- InGaZnO4 [P2/m], vacancy of Ga next to interstitial H, with its cations ordered, net spin 0 μB at charge 0 and 1 μB at charge -1, in a metastable form at charge 0: hybrid DFT (HSE06) (remark: one charge is never the lowest (negative U); a lower electronic state was found; one charge would lose its carrier to a band; such values missed their lab check) relaxation energy (charge 0, from the geometry of charge -1) 0.68 eV, Huang Rhys factor (charge 0, from the geometry of charge -1) 21, effective phonon energy (charge 0, along the 0/-1 configuration coordinate) 24 meV, relaxation energy (charge -1, from the geometry of charge 0) 0.64 eV, Huang Rhys factor (charge -1, from the geometry of charge 0) 20, effective phonon energy (charge -1, along the 0/-1 configuration coordinate) 24 meV
- [VOCl2(OH)2]2− in water, trigonal bipyramidal, doublet: B3LYP-D4/C-PCM with no outer waters O-H bond length of the most positive H 0.970 Å, zero-point energy 82.5 kJ/mol, coordination number of V 5
- amorphous 5:1:3 indium-gallium-zinc oxide, O atom (neighbours Ga at 1.84 Å (which has 5 O), In at 2.10 Å (5 O), In at 2.11 Å (5 O)), defect-free, melt-quenched sample 4, broadened by 1 eV, energy scale aligned to the experimental peak of ZnO: r2SCAN with a full core hole (remark: such values missed their lab check; a learned potential made the glass) onset of the O K-edge absorption (where the cross-section reaches 0.25 Mb) 531.90 eV, centroid of the O K-edge absorption (over 528 to 548 eV) 538.45 eV, peak energy of the O K-edge absorption (1st of 3 peaks) 534.9 eV, peak energy of the O K-edge absorption (2nd of 3 peaks) 536.5 eV, peak energy of the O K-edge absorption (3rd of 3 peaks) 538.0 eV
- solid Hf(C16H34N2O2)(OiPr)2 (C16H34N2O2 has SMILES CN(CCN(C)CC([O-])C(C)(C)C)CC([O-])C(C)(C)C), molecular crystal, space group P-1, 2 formula units per primitive cell, hypothetical packing copied from the Ti analogue: rev-vdW-DF2 mean Hf-O bond length 2.002 Å, mean Hf-N bond length 2.423 Å, shortest intermolecular H-H contact 2.16 Å, shortest intermolecular C-H contact 2.82 Å, shortest intermolecular O-H contact 2.73 Å
- aqueous hydrolysis of the Si-N bond of Si(OSiH3)(NH2)2-NHSiH3 (SiON cluster model) assisted by H3PO4, 3 additional explicit water molecules, 1 M etchant, associative mechanism: r2SCAN-D4/SMD//B3LYP-D4 (remark: this method missed its lab check; no saddle was found, so a constrained structure stands in for it) Gibbs energy of the first transition state relative to the separated reactants (Si-O forms, 25 °C) 23.0 kJ/mol
- TaAs [I41md], unsupported (001) film with a thickness of 0.59 nm, made, asymmetric slab of 4 atomic layers, Ta-terminated top surface, T = 300 K, transport along the lower-conductivity in-plane <100> direction: DFT (r2SCAN) (remark: not checked against measurements; magnetic here, unlike the bulk, perhaps spuriously) ballistic conductance per width 3.25 G₀/nm, ballistic conductance per cross-sectional area 0.429 ×10¹⁵ S/m², ratio to the bulk's ballistic conductance per area 10.5, ratio to the bulk's conductivity (at the same constant relaxation time) 6.25, share of the ballistic conductance in the majority spin channel 60 %
- clean C54 TiSi2(001) surface, surface Ti atom (bonded to 6 Si, and to O of the adsorbate; level with the adsorbate-free surface's top heavy atom) beside reacted N2O (split into N2 (on Ti) and O (on Si and Ti)), surface concentration Γ = 0.64 nm⁻²: PBEsol ΔSCF on r2SCAN+rVV10 geometries (remark: its lab check passed, but had no case like this; the thin slab distorts; the surface is metastable, as it has a lower form; other products may be lower) core-level Ti 2p3/2 binding-energy shift (relative to the substrate's own line) 0.73 eV
- adsorbed layer of I atoms on Al/Rh-terminated RhAl(110), slab cell with a surface area of 1.01 nm²: RPBE//rev-vdW-DF2 (remark: not checked against measurements) mean formation energy per adsorbate (6.9 per nm², against I2(g)) -0.92 eV, mean formation energy per adsorbate (7.9 per nm², against I2(g)) -0.68 eV
- bare Cu(111), ordered monolayer of the phosphonic acid C10H6F17O3P (R-PO(OH)2 → RPO3* + H2, R = 1H,1H,2H,2H-perfluorodecyl), 3.04 molecules per nm², 1 per cell: rev-vdW-DF2 number of gauche bonds in the tails 0 per cell, mean number of bonds to the surface 4 per molecule, mean bond length from the molecule's O to the surface's Cu 2.04 Å
- H:In0.5Ga0.5P(001)-2×2, reaction PH3(g) + H* → PH2* + H2(g) (exchange with a surface group; the molecule's H atom bonds to the surface group's H atom, and the rest of the molecule stays on the surface) at a surface P atom, one H per dimer, 1.28 nm² cell: RPBE//r2SCAN+rVV10 (remark: not checked against measurements; one random arrangement of the alloy) activation barrier (from the adsorbed state) 1.59 eV, transition-state energy (relative to the separated reactants) 1.69 eV, reverse barrier (from the adsorbed products) 0.99 eV, overall barrier (largest rise from any state to a later one, desorption included) 1.69 eV
- reaction star-C4* → CCC* + C* on Al/Sc-terminated Al3Sc(111), star-C4: three bare carbon atoms around a fourth: rev-vdW-DF2 C-C distance in the transition state (breaking bond) 2.45 Å, magnitude of the transition state's imaginary frequency (rigid slab) 274 cm-1, net Bader charge on the adsorbate in the transition state -4.82 e, zero-point correction to the forward barrier -0.06 eV
- the gas-phase dissociation MgCl(NHMe)⁺ → MgCl + NHMe⁺ (rearranged): ωB97M-V//ωB97X-D3(BJ) (remark: not checked against measurements) dissociation energy at 0 K 1.04 eV
- gaseous Sn(NMe2)3, name: tris(dimethylamido)tin: PBE0-D3(BJ)//ωB97X-D3(BJ) (remark: not checked against measurements) vertical ionization energy 6.53 eV, adiabatic ionization energy 6.34 eV, vertical electron affinity 1.36 eV, adiabatic electron affinity 2.12 eV, anion vertical detachment energy 2.47 eV
- amorphous 1:4:1 indium-gallium-zinc oxide, In atom (bonded to 5 O; to 6 O without the defect; 3.17 Å from the defect) at interstitial H (charge -1; as a hydroxyl; nearest metals Ga at 2.6 Å, In at 2.7 Å, In at 2.8 Å, In at 2.9 Å and Zn at 2.9 Å): DFT (r2SCAN) (remark: such values missed their lab check, which had only other elements; a learned potential made the glass; metals trap two of the electrons, and in HSE06 such forms are almost never as stable as charge +1; includes a lasting rearrangement of the glass) quadrupole coupling C_Q of ¹¹⁵In -149 MHz, field-gradient asymmetry η 0.65
- OH-terminated amorphous TiO2 (4.1 OH nm⁻²), reaction MoO2Cl2 → MoO2Cl* + Cl*, surface cell area 1.46 nm², p = 10 Pa: transition-state theory on ωB97M-V//r2SCAN+rVV10 (remark: r2SCAN+rVV10 missed its lab check on sticking probabilities; one patch of a glass that a learned potential made; the product can fall back, so it assumes a further step that takes 1 s; with estimated vibrations) log10 of the net rate per site in s⁻¹, ignoring competing reactions (150 °C) -1.8, log10 of the net rate per site in s⁻¹, ignoring competing reactions (250 °C) -3.9, log10 of the net rate per site in s⁻¹, ignoring competing reactions (350 °C) -5.5, log10 of the net rate per site in s⁻¹, ignoring competing reactions (450 °C) -6.7
- oxygen vacancy (V_O) close to the interface between amorphous SiO2 and amorphous InGaZnO4, 3.3 Å into the amorphous InGaZnO4 from interface 1, total charge +1, reaction: H in the O vacancy → the vacancy + H on a nearby anion: hybrid DFT (HSE06) (remark: one path at one site in one model; not checked against measurements) reverse barrier 1.50 eV
- CH3OH(ads) → CH3O(ads) + H(ads) on Rh(111) at a CO precoverage of 6.0 nm⁻², slab cell with a surface area of 1.01 nm²: rev-vdW-DF2 (remark: not checked against measurements) reaction energy (each species adsorbed separately) 0.02 eV
- one adsorbed Ir atom at a B-type step (triangular microfacet) of Ir(111) with an alternating Ir–Ru step edge: DFT (PBEsol) (remark: the added element's arrangement is assumed) distance to the nearest Ir atom (at the step's foot) 2.51 Å, Bader charge (at the step's foot) -0.13 e, magnitude of its Hirshfeld spin moment (at the step's foot) 0.00 μB
- loss of one Br atom from adsorbed SiBr(CH3)3 to the W(110) surface, leaving Si(CH3)3* and Br*: rev-vdW-DF2 (remark: this method missed its lab check) activation barrier from the adsorbed reactant 0.30 eV, energy of the transition state relative to the gas-phase reactant -0.47 eV
- the aqueous cleavage of the Si-O bond of Si(OH)3-OPO(OH)2 (a cluster model of phosphosilicate glass) by HF, 3 further explicit waters, etchant at 1 mol/L, associative path: ωB97M-V/SMD//B3LYP-D4 (remark: this method missed its lab check) Gibbs energy of the reactant complex relative to the separated reactants (25 °C) -7.7 kJ/mol, Gibbs energy of the first transition state relative to the separated reactants (Si-F forms and H transfer, 25 °C) 26.5 kJ/mol, Gibbs energy of the intermediate relative to the separated reactants (adduct, 25 °C) -14.0 kJ/mol, Gibbs energy of the second transition state relative to the separated reactants (Si-O breaks, 25 °C) -6.2 kJ/mol, Gibbs energy of the product complex relative to the separated reactants (25 °C) -27.4 kJ/mol
- O(2×2)/Ru(0001) surface with hcp-site O at 1/4 ML coverage, C atom (bonded to 3 H and Pt; one of 2 alike) of intact adsorbed Pt(MeCp)Me3, surface concentration Γ = 0.99 nm⁻²: r2SCAN ΔSCF on r2SCAN+rVV10 geometries (remark: not checked against measurements; partly dissociated, with a bond stretched by over 18%) core-level C 1s binding-energy shift (relative to C bonded to 3 H and Pt in gaseous Pt(MeCp)Me3, after adding the adsorbate-free surface's work function) -0.12 eV, initial-state part of the C 1s shift (relative to C bonded to 3 H and Pt in gaseous Pt(MeCp)Me3, after adding the adsorbate-free surface's work function) 1.68 eV, final-state (screening) part of the C 1s shift (relative to C bonded to 3 H and Pt in gaseous Pt(MeCp)Me3, after adding the adsorbate-free surface's work function) -1.80 eV
- amorphous In-Zn-O with In:Zn = 2:1, O atom (bonded to 4 In; 3.41 Å from the defect) at interstitial H (charge -1; as H on metal; nearest metals In at 1.9 Å, In at 2.1 Å, In at 3.6 Å, In at 3.7 Å and In at 3.8 Å): DFT (r2SCAN) (remark: not checked against measurements; a learned potential made the glass; usually not the lowest form at this charge; without the cell's charged background, about 0.2 eV higher per unit of positive charge; with the core hole its sign may differ) initial-state O 1s binding-energy shift (relative to its element's mean in the defect-free film) -0.04 eV, initial-state O 1s binding-energy shift (relative to the same atom without the defect) -0.02 eV
- bare wurtzite ZnO(10-10), reaction MoO2Cl* → MoO2* + Cl* (further dissociation; following MoO2Cl2 → MoO2Cl* + Cl*; the grafted Mo is bonded to two O of the surface), 1.34 nm² cell: r2SCAN+rVV10 Bader charge of the reacting O atom at the transition state -1.28 e, Bader charge of the reacting Zn atom at the transition state 1.27 e, Bader charge of the reacting Mo atom at the transition state 2.66 e, Bader charge of the reacting Cl atom at the transition state -0.65 e
- [Fe(C3H3O4)(H2O)5]²⁺ dissolved in water, octahedral, sextet, ligand bound by 1 carboxyl O, protonated at carboxyl O; ligand, in any protonation state: malonate: B3LYP-D4/C-PCM with no outer waters bond length from Fe to the ligand's carboxyl O 1.911 Å, shortest bond length from Fe to water 2.055 Å, longest bond length from Fe to water 2.075 Å